First-principles data

MgAgHg$_2$Te$_4$ (magnesium silver mercury telluride) (space group Ama2, orthorhombic) / PBEsol / volume per atom 32.9 Å^3/atom
Ag4Zn2SnSiO8 (space group P1), -2.4% biaxial strain in the (100) plane / PBEsol / volume per atom 13.4 Å^3/atom
La$_4$PtSeS$_2$ (space group Imma, orthorhombic), ordered Imma structure with 62% unlike-atom pairs / r2SCAN / volume per atom 27.1 Å^3/atom
KMnCl3 (space group Pm-3m), at 2 GPa / HSE06 / volume per atom 24.3 Å^3/atom